{"compound": "filled skutterudite LaOs₄As₁₂", "method": "r²SCAN", "volume [Å³ per atom]": 18.6}